- reaction of Ta(CH3)3Cl2 with CH3OH to form Ta(CH3O)(CH3)2Cl2 and CH4 in the gas phase: PBE0-D3(BJ)//ωB97X-D3(BJ) (remark: the same calculation in ωB97M-V missed its lab check on activation energies) enthalpy of activation at 298 K (singlet pathway, from separated reactants) 25.0 kJ/mol
- gas-phase addition W((CH3)3CN)2(N(CH3)2)2 + H2O → W((CH3)3CNH)((CH3)3CN)(N(CH3)2)2(OH): PBE0-D3(BJ)//ωB97X-D3(BJ) (remark: not checked against measurements) enthalpy of activation at 298 K (singlet pathway, from separated reactants) 28.7 kJ/mol
- gas-phase oxidative addition Ru(cymene) + H2S → RuH(cymene)(SH), cymene: p-cymene: ωB97M-V//ωB97X-D3(BJ) (ωB97X-V for some structures) (remark: this method missed its lab check on activation energies; spin-contaminated) enthalpy of activation at 298 K (singlet pathway, from separated reactants) -52.1 kJ/mol
- gas-phase protolysis Pt(CH3)(cod)I + HI → Pt(cod)I2 + CH4, cod: 1,5-cyclooctadiene: r2SCAN-D4//ωB97X-D3(BJ) (remark: the same calculation in ωB97M-V missed its lab check on activation energies) enthalpy of activation at 298 K (singlet pathway, from separated reactants) 40.3 kJ/mol
- gas-phase elimination of Hacac (enol acetylacetone) from Co(acac)2 + HI, forming Co(acac)I, Hacac: acetylacetone (enol), acac: acetylacetonate: PW6B95-D3(BJ)//ωB97X-D3(BJ) (remark: the same calculation in ωB97M-V missed its lab check on activation energies; the saddle lies below the separated products) enthalpy of activation at 298 K relative to the separated reactants on the quartet path -4.4 kJ/mol
- gas-phase silylation Hf(N(CH3)2)3Cp + SiH4 → Hf(N(CH3)2)2(SiH3)Cp + HN(CH3)2: r2SCAN-D4//ωB97X-D3(BJ) (remark: not checked against measurements) enthalpy of activation at 298 K (singlet pathway, from separated reactants) 111.6 kJ/mol
- reaction of WBr3F2 with HF to form WBr2F3 and HBr in the gas phase: PW6B95-D3(BJ)//ωB97X-D3(BJ) (remark: the same calculation in ωB97M-V missed its lab check on activation energies; the saddle lies below the separated products; strong spin-orbit coupling is left out) activation enthalpy at 298 K relative to the separated reactants on the doublet surface -13.6 kJ/mol
- the gas-phase protolysis WHF5 + H2 → WH2F4 + HF: PW6B95-D3(BJ)//ωB97X-D3(BJ) (remark: the same calculation in ωB97M-V missed its lab check on activation energies) enthalpy of activation at 298 K (singlet pathway, from separated reactants) 107.9 kJ/mol
- Co(CH2CHCH2)(CO)3 + (CH3)3CNH2 → Co((CH3)3CNH)(CO)3 + CH3CHCH2 (protonolysis, gas phase): ωB97M-V//ωB97X-D3(BJ) (remark: this method missed its lab check on activation energies) enthalpy of activation at 298 K (singlet pathway, from separated reactants) 117.4 kJ/mol
- gas-phase reaction Hf(N(CH3)2)3Cp + Si(NH2)4 → Hf(N(CH3)2)3(NH2) + Si(NH2)3(cyclo[CHCHCHCHCH]), second reactant: a molecular model of an amino group; surface modeled: silicon nitride: r2SCAN-D4//ωB97X-D3(BJ) (remark: not checked against measurements; the saddle lies below the separated products; another of the model's groups binds in the highest saddle, which may lie too low) enthalpy of activation at 298 K (singlet pathway, from separated reactants) 72.6 kJ/mol
- the gas-phase protolysis InH2(CH3) + H2 → InH3 + CH4: CCSD(T)//ωB97X-D3(BJ) (remark: the same calculation in ωB97M-V missed its lab check on activation energies; its basis overbinds saddles with such heavy atoms, so the barrier is probably too low) enthalpy of activation at 298 K (singlet pathway, from separated reactants) 144.7 kJ/mol
- gas-phase ligand exchange WH2Cp2 + SiH2I2 → WHCp2I + SiH3I: PW6B95-D3(BJ)//ωB97X-D3(BJ) (remark: not checked against measurements; part of the path wasn't followed, so the barrier may be higher) enthalpy of activation at 298 K (singlet pathway, from separated reactants) 89.2 kJ/mol
- gas-phase abstraction pathway from SiHCl3 + GeH3 to SiHCl2 + GeH3Cl: CCSD(T)//ωB97X-D3(BJ) (remark: the same calculation in ωB97M-V missed its lab check on activation energies; its basis overbinds saddles with such heavy atoms, so the barrier is probably too low) activation enthalpy at 298 K relative to the separated reactants on the doublet surface 97.5 kJ/mol
- gas-phase oxidative addition WCp2 + SiH2Cl2 → W(SiH2Cl)Cp2Cl: ωB97M-V//ωB97X-D3(BJ) (remark: this method missed its lab check on activation energies; strong spin-orbit coupling is left out) 298 K activation enthalpy for the triplet channel measured from the separated-reactant asymptote 5.7 kJ/mol
- vapor-phase ligand metathesis of InH2(CH3) with SiH4 giving InH3 and SiH3CH3: CCSD(T)//ωB97X-D3(BJ) (remark: not checked against measurements; its basis overbinds saddles with such heavy atoms, so the barrier is probably too low) enthalpy of activation at 298 K (singlet pathway, from separated reactants) 122.5 kJ/mol
- the gas-phase abstraction Ru(acac)3 + H → Ru(CH3C(O)CHC(CH2)O)(acac)2 + H2, acac: acetylacetonate: r2SCAN-D4//ωB97X-D3(BJ) (remark: the same calculation in ωB97M-V missed its lab check on activation energies) 298 K activation enthalpy for the triplet channel measured from the separated-reactant asymptote -8.7 kJ/mol
- gas-phase reaction AlH(CH3)2 + HN(CH3)2 → AlH(N(CH3)2)(CH3) + CH4: ωB97M-V//ωB97X-D3(BJ) (remark: this method missed its lab check on activation energies) enthalpy of activation at 298 K (singlet pathway, from separated reactants) 9.0 kJ/mol
- the gas-phase oxidative addition Rh(C2H4)2(acac) + Si2H6 → Rh(C2H4)2(SiH3)2(acac), acac: acetylacetonate: PBE0-D3(BJ)//ωB97X-D3(BJ) (remark: the same calculation in ωB97M-V missed its lab check on activation energies) enthalpy of activation at 298 K (singlet pathway, from separated reactants) 49.5 kJ/mol
- gas-phase oxidative addition RhCp(CO) + HF → RhHCpF(CO): CCSD(T)//ωB97X-D3(BJ) (remark: the same calculation in ωB97M-V missed its lab check on activation energies; its basis overbinds saddles with such heavy atoms, so the barrier is probably too low) enthalpy of activation at 298 K (singlet pathway, from separated reactants) 9.6 kJ/mol
- vapor-phase ligand metathesis of ReF6 with SiH2I2 giving ReF5I and SiH2FI: ωB97M-V//ωB97X-D3(BJ) (remark: not checked against measurements; strong spin-orbit coupling is left out) activation enthalpy at 298 K relative to the separated reactants on the doublet surface 99.4 kJ/mol
- gas-phase abstraction pathway from W(CH3)6 + CH3 to W(CH2)(CH3)5 + CH4: PW6B95-D3(BJ)//ωB97X-D3(BJ) (remark: the same calculation in ωB97M-V missed its lab check on activation energies) activation enthalpy at 298 K relative to the separated reactants on the doublet surface 20.1 kJ/mol
- gas-phase protolysis WH2Cp2 + HBr → WHCp2Br + H2: r2SCAN-D4//ωB97X-D3(BJ) (remark: the same calculation in ωB97M-V missed its lab check on activation energies) enthalpy of activation at 298 K (singlet pathway, from separated reactants) 85.6 kJ/mol
- reaction of W(CH3O)2Br3 with CH3OH to form W(CH3O)3Br2 and HBr in the gas phase: PW6B95-D3(BJ)//ωB97X-D3(BJ) (remark: the same calculation in ωB97M-V missed its lab check on activation energies; the saddle lies below the separated products; strong spin-orbit coupling is left out) activation enthalpy at 298 K relative to the separated reactants on the doublet surface -3.4 kJ/mol
- gas-phase oxidative addition Ru(C2H5)Cp(CO) + HBr → RuH(C2H5)CpBr(CO): PBE0-D3(BJ)//ωB97X-D3(BJ) (remark: the same calculation in ωB97M-V missed its lab check on activation energies) enthalpy of activation at 298 K (singlet pathway, from separated reactants) 23.9 kJ/mol
- gas-phase reaction Rh(C2H4)2(acac) + PH3 → RhH(C2H4)2(acac)(PH2), acac: acetylacetonate: PW6B95-D3(BJ)//ωB97X-D3(BJ) (remark: the same calculation in ωB97M-V missed its lab check on activation energies) enthalpy of activation at 298 K (singlet pathway, from separated reactants) 59.3 kJ/mol
- vapor-phase ligand metathesis of GeH3CH2CH3 with Zn(C2H5)2 giving GeH2(CH2CH3)2 and ZnH(C2H5): r2SCAN-D4//ωB97X-D3(BJ) (remark: not checked against measurements) enthalpy of activation at 298 K (singlet pathway, from separated reactants) 120.6 kJ/mol
- gas-phase abstraction pathway from ReF6 + CH3 to ReF5 + CH3F: PW6B95-D3(BJ)//ωB97X-D3(BJ) (remark: the same calculation in ωB97M-V missed its lab check on activation energies; strong spin-orbit coupling is left out) 298 K activation enthalpy for the triplet channel measured from the separated-reactant asymptote -16.0 kJ/mol
- reaction of B(CH3)(OCH3)2 with CH3OH to form B(OCH3)3 and CH4 in the gas phase: CCSD(T)//ωB97X-D3(BJ) (remark: the same calculation in ωB97M-V missed its lab check on activation energies) enthalpy of activation at 298 K (singlet pathway, from separated reactants) 141.7 kJ/mol
- gas-phase protolysis Ti(N(CH3)2)2Cl2 + CH3OH → Ti(N(CH3)2)(CH3O)Cl2 + HN(CH3)2: r2SCAN-D4//ωB97X-D3(BJ) (remark: the same calculation in ωB97M-V missed its lab check on activation energies) enthalpy of activation at 298 K (singlet pathway, from separated reactants) -14.6 kJ/mol
- reaction of SiBr4 with PH3 to form PH2SiBr3 and HBr in the gas phase: CCSD(T)//ωB97X-D3(BJ) (remark: the same calculation in ωB97M-V missed its lab check on activation energies; its basis overbinds saddles with such heavy atoms, so the barrier is probably too low) enthalpy of activation at 298 K (singlet pathway, from separated reactants) 154.3 kJ/mol
- gas-phase reaction MoO2I2 + (CH3)3CNH2 → MoO2((CH3)3CNH)I + HI: ωB97M-V//ωB97X-D3(BJ) (remark: this method missed its lab check on activation energies) enthalpy of activation at 298 K (singlet pathway, from separated reactants) 37.1 kJ/mol
- gas-phase abstraction Ta((CH3)3CN)(N(CH3)2)3 + OH → Ta(CH3C(CH2)(CH3)N)(N(CH3)2)3 + H2O: PBE0-D3(BJ)//ωB97X-D3(BJ) (remark: the same calculation in ωB97M-V missed its lab check on activation energies) activation enthalpy at 298 K relative to the separated reactants on the doublet surface -25.2 kJ/mol